Calculated properties

Crystal & Symmetry & Case & Functional & Calculated direct gap E_g^dir [eV] & expt. \\
\hline
NaCl-type BaO & - & at the r2SCAN geometry & r2SCAN0 & 4.27 & smallest direct gap 3.98 eV (NaCl type, single crystal, 2 K, direct gap at X point) \\
TiOBr & Pmmn & on the r2SCAN+U+rVV10 structure & mTASK & 1.06 & band gap 1.65 eV \\